Calculated properties

Within G0W0 from r²SCAN, AlIn3O6 [R-3] (start: r²SCAN) is found to have a G0W0-corrected r2SCAN minimum direct band gap of 3.97 eV and a lowest direct bandgap relative to the fundamental bandgap (one-shot GW from r2SCAN) of 0.15 eV.
Within r2SCAN, FeCaTeO6 [C2] is found to have a V/N of 12.6 Å^3/atom.